gaseous AsMe2(OiPr)⁻, doublet, anion of: isopropoxydimethylarsine by ωB97X-D3(BJ) (remark: the ion is at best metastable) -> charge on the As atom from Hirshfeld population analysis (HPA) -0.05 e, Hirshfeld group charge of each methyl ligand -0.17 e, Hirshfeld (stockholder) charge of the isopropoxy moiety -0.61 e, unpaired spin population on arsenic from Hirshfeld analysis 0.68, Hirshfeld spin population of each methyl group bound to the central atom 0.06, Hirshfeld spin population on the isopropoxide ligand 0.21